Calculated properties

1. TaVMo2P4 in Pmm2: GGA-PBEsol volume per atom 14.2 A^3/atom
2. FeNbS4 in P-6m2, +3% biaxial strain in the (0001) plane: rev-vdW-DF2 volume per atom 18.4 A^3/atom
3. monoclinic Be₃MgO₄ in Pm, #6: GGA-PBE CBM effective mass 0.50 m0
4. CaMgPt6O8 in Pm-3: LAK density of electronic states g(E) within roughly 0.4 eV on either side of the Fermi level 0.174 states/eV per atom
5. rhombohedral KO₃Br in R3m, #160, biaxially strained by -2% in the (0001) plane: PBEsol+D3 (remark: doubtful: it relaxed to a cell whose proportions differ from the given one's by over 8%) CBM effective mass 0.52 m0
6. orthorhombic In₄Te₂SeS in Fmm2, #42, biaxially strained by +1% in the (010) plane: PET-OMat-S (machine-learned potential) strain energy 0.978 meV per atom, average in-plane stress (tensile positive) 0.498 GPa
7. SiGe in Pmma, +5.4% shear strain between [010] and [100]: GFN1-xTB (tight binding) strain energy 6.471 meV per atom, stress in shear 1.615 GPa
8. hexagonal MoVS₄ in P-6m2, #187, at 2 gigapascals: vdW-DF-cx volume per atom 16.6 A^3/atom
9. Ca2CuB2O6 in R-3m, at 12 GPa: PET-OMat-S (machine-learned potential) volume per atom 10.0 A^3/atom
10. TiHfSi4 in F222: GGA-PBEsol volume per atom 14.9 A^3/atom
11. hexagonal Ge₃C in P6₃mc, #186: GFN1-xTB (tight binding) bulk modulus B0 95 GPa
12. orthorhombic ZrMoPd₆ in Pmm2, #25: GGA-PBE density of electronic states g(E) within roughly 0.2 eV on either side of the Fermi level 0.701 states/eV per atom
13. monoclinic MnMoAs₂Cl₂ in Cm, #8, biaxially strained by +1.6% in the (001) plane: rev-vdW-DF2 total magnetic moment per atom 0.36 Bohr magnetons per atom
14. SnZnS₂, freestanding sheet, at the lattice parameters of SnZnSe₂: GGA-PBEsol directionally averaged hole effective mass (harmonic mean) 1.149 m0
15. orthorhombic Na₂AuP in Cmcm, #63, uniaxial strain ∥ [001]: -0.5%: RPBE calculated Eg^dir 0.441 eV
16. trigonal Fe₃Co₂Mn in P-3m1, #164, biaxially strained by +2% in the (10-10) plane: AM05 total magnetic moment per atom 2.15 Bohr magnetons per atom
17. rhombohedral Na₄HgP₂ in R-3m, #166: r²SCAN (remark: doubtful: it includes the strain energy of another functional's geometry) formation enthalpy -0.47 eV atom⁻¹
18. trigonal Ga₃AlN₂P₂ in P3m1, #156, biaxially strained by -1% in the (11-20) plane: PET-OMat-S (machine-learned potential) strain energy 2.239 meV per atom, average in-plane stress (tensile positive) -2.271 GPa
19. monoclinic ordered Mg₀.₄Zn₀.₆O in Cm, #8, uniaxial strain ∥ [100]: +1.5%: LDA (remark: doubtful) directionally averaged hole effective mass (harmonic mean) 0.745 m0
20. La2LuAlO6 in P-6m2: r²SCAN volume per atom 14.9 A^3/atom
21. hexagonal NbCrN₂ in P-6m2, #187: GGA-PBEsol density of electronic states g(E) within roughly 0.2 eV on either side of the Fermi level 0.687 states/eV per atom, mean magnitude of the group velocity on the Fermi surface 2.496 10⁵ m/s, spin polarization near the Fermi level 21.33 %, largest on-site spin moment 0.380 μ_B
22. monoclinic ordered MoSe₀.₅Te₁.₅ in Pm, #6: r2SCAN+D3(BJ) density of electronic states g(E) within roughly 0.4 eV on either side of the Fermi level 0.294 states/eV per atom
23. NaNdS2 in R-3m: revPBE largest on-site spin moment 3.128 μ_B
24. monoclinic HfO₂ in P2₁/c, #14, biaxially strained by -1.5% in the (001) plane: vdW-DF-cx (remark: doubtful) directionally averaged hole effective mass (harmonic mean) 2.886 m0